DFT results

[isotropic Eliashberg theory in PBEsol, with spin-orbit coupling] Li2AgPb [F-43m]: Tc (iso. Eliashberg, w/ SOC) = 0.4 K
[isotropic Eliashberg theory in PBEsol, with spin-orbit coupling] TiAl3-type Pd₃Tl: Tc (iso. Eliashberg, w/ SOC) = 0.0 K
[isotropic Eliashberg theory in PBEsol, with spin-orbit coupling] NaCl-type HgPo: Tc (iso. Eliashberg, w/ SOC) = 3.8 K
[isotropic Eliashberg theory in PBEsol, with spin-orbit coupling] TiReTc₂ [Fm-3m]: Tc (iso. Eliashberg, w/ SOC) = 8.4 K
[isotropic Eliashberg theory in PBEsol, with spin-orbit coupling] ThTe [Pm-3m]: Tc (iso. Eliashberg, w/ SOC) = 0.0 K